Calculated properties

AlGaI₈Li₂ (C2, no. 5) was studied in LDA (remark: doubtful: it includes the strain energy of another functional's geometry), where its excess enthalpy over a mechanical mixture of I4̄ LiGaI₄ and I4̄ LiAlI₄ equals 0.097 meV per atom.